{"formula": "C4H8AsOPS2", "sg": "#2", "xc": "r²SCAN+rVV10", "second-order elastic constant C24 [GPa]": -4.5, "second-order elastic constant C25 [GPa]": 2.3, "second-order elastic constant C26 [GPa]": -1.1, "second-order elastic constant C34 [GPa]": -0.3, "second-order elastic constant C35 [GPa]": -3.9, "second-order elastic constant C36 [GPa]": -1.6}
{"formula": "Ca2HfSnN4", "sg": "P2/m", "xc": "r2SCAN", "second-order elastic constant C44 [GPa]": 109, "second-order elastic constant C55 [GPa]": 107, "second-order elastic constant C66 [GPa]": 115, "second-order elastic constant C15 [GPa]": 15.0, "second-order elastic constant C25 [GPa]": -7.5, "second-order elastic constant C35 [GPa]": 5.0}
{"formula": "Pd6PtSi", "sg": "#148", "xc": "r2SCAN", "second-order elastic constant C11 [GPa]": 237, "second-order elastic constant C12 [GPa]": 135, "second-order elastic constant C13 [GPa]": 148, "second-order elastic constant C33 [GPa]": 209, "second-order elastic constant C44 [GPa]": 22.3, "second-order elastic constant C14 [GPa]": -7.1}
{"formula": "C2CoSm", "sg": "#38", "xc": "r2SCAN", "second-order elastic constant C44 [GPa]": 140, "second-order elastic constant C55 [GPa]": 86.6, "second-order elastic constant C66 [GPa]": 85.3}
{"formula": "Au2Sr3", "sg": "#127", "xc": "r2SCAN", "second-order elastic constant C11 [GPa]": 51.2, "second-order elastic constant C12 [GPa]": 24.8, "second-order elastic constant C13 [GPa]": 27.9, "second-order elastic constant C33 [GPa]": 46.9, "second-order elastic constant C44 [GPa]": 16.9, "second-order elastic constant C66 [GPa]": 12.7}
{"formula": "C10H5Cl2NO2", "sg": "P-1", "xc": "r²SCAN+rVV10", "second-order elastic constant C45 [GPa]": -2.2, "second-order elastic constant C46 [GPa]": -4.1, "second-order elastic constant C56 [GPa]": 2.5}
{"formula": "Co4Pt3", "sg": "#139", "xc": "r2SCAN", "second-order elastic constant C11 [GPa]": 432, "second-order elastic constant C12 [GPa]": 115, "second-order elastic constant C13 [GPa]": 205, "second-order elastic constant C33 [GPa]": 236, "second-order elastic constant C44 [GPa]": 124, "second-order elastic constant C66 [GPa]": 70.5}
{"formula": "CsInSb", "sg": "#12", "xc": "r²SCAN+rVV10", "second-order elastic constant C46 [GPa]": 4.4}